Stillinger-Weber (force field) run on monoclinic Hg2Zn2Se3Te (space group #5) finished: highest zone-centre vibration of the computed cell = 309.9 cm⁻¹
GGA-PBEsol run on Ag2SiS3 (space group Imm2) (remark: doubtful: it relaxed to a cell whose proportions differ from the given one's by over 8%) finished: highest zone-centre vibration of the computed cell = 568.0 cm⁻¹
GGA-PBEsol run on monoclinic ZnC4H4Se4 (space group #5) finished: highest zone-centre vibration of the computed cell = 2941 cm⁻¹
MACE-MPA-0 (machine-learned potential) run on cubic NiGe2 (space group #225) finished: highest zone-centre vibration of the computed cell = 210.1 cm⁻¹
PET-MAD-S 1.6+D3(BJ) (machine-learned potential) run on tetragonal CdAt2 (space group #137) finished: highest zone-centre vibration of the computed cell = 154.2 cm⁻¹
HSE run on tetragonal MoO3 (space group #113) finished: highest zone-centre vibration of the computed cell = 1053 cm⁻¹
r²SCAN run on elpasolite-type NaK2GaF6 finished: highest zone-centre vibration of the computed cell = 559.2 cm⁻¹
r²SCAN run on MnZn3Te4 (space group P-42m), -0.8% biaxial strain in the (110) plane finished: highest zone-centre vibration of the computed cell = 211.4 cm⁻¹, largest spin moment on one atom = 4.464 μB, energy relative to the unstrained cell = 1.017 meV/atom, mean in-plane stress, positive in tension = -0.695 GPa
MACE-MPA-0 (machine-learned potential) run on tetragonal Rh2FeGa (space group #123) finished: highest zone-centre vibration of the computed cell = 253.4 cm⁻¹
r²SCAN run on FrAu3S2 (space group C2/m) finished: highest zone-centre vibration of the computed cell = 332.2 cm⁻¹
r2SCAN+D3(BJ)-ATM run on tetragonal RbKPo (space group #119) finished: highest zone-centre vibration of the computed cell = 112.0 cm⁻¹, energy of mixing from K2Po and Rb2Po in the Fm-3m structure = 7.730 meV/atom
MACE-MPA-0 (machine-learned potential) run on Cs3Au2Cl2Br3 (space group I4/mmm) finished: highest zone-centre vibration of the computed cell = 181.7 cm⁻¹
SevenNet-0+D3(BJ) (machine-learned potential) run on 1T-PtS2 finished: highest zone-centre vibration of the computed cell = 348.4 cm⁻¹
HSE run on tetragonal Li3SbSe4 (space group #121) finished: highest zone-centre vibration of the computed cell = 348.6 cm⁻¹
r²SCAN run on orthorhombic HfS2 (space group #60) finished: highest zone-centre vibration of the computed cell = 405.1 cm⁻¹
HSE run on monoclinic W2S5O (space group #12) (remark: doubtful: it relaxed to a cell whose proportions differ from the given one's by over 8%) finished: highest zone-centre vibration of the computed cell = 706.6 cm⁻¹, energy of mixing from WO3 and WS3 in the P4/nmm structure = 15.43 meV/atom
r²SCAN run on Zr3Mn3Co3Si2Ge (space group Imm2) finished: highest zone-centre vibration of the computed cell = 340.2 cm⁻¹, energy of mixing from ZrMnCoGe and ZrMnCoSi in the F-43m structure = -0.105 meV/atom
r²SCAN run on monoclinic MgPb2SnSe2S2 (space group #10) finished: highest zone-centre vibration of the computed cell = 224.4 cm⁻¹
SevenNet-l3i5 (machine-learned potential) run on monoclinic ZrTa5 (space group #10) finished: highest zone-centre vibration of the computed cell = 187.5 cm⁻¹
HSE06+D3 run on monoclinic ZnCdAt4 (space group #10) finished: highest zone-centre vibration of the computed cell = 135.6 cm⁻¹, energy of mixing from CdAt2 and ZnAt2 in the P-3m1 structure = 7.241 meV/atom
SOGGA run on monoclinic SnGeO4 (space group #14) finished: highest zone-centre vibration of the computed cell = 706.0 cm⁻¹, energy of mixing from SnO2 and GeO2 in the Pa-3 structure = -3.103 meV/atom
BEEF-vdW run on PbSeS (space group Ima2) finished: highest zone-centre vibration of the computed cell = 364.1 cm⁻¹
MACE-MPA-0 (machine-learned potential) run on orthorhombic SrIr2Ge2 (space group #69) finished: highest zone-centre vibration of the computed cell = 213.8 cm⁻¹
r²SCAN run on orthorhombic In2BiPO8 (space group #71) finished: highest zone-centre vibration of the computed cell = 780.7 cm⁻¹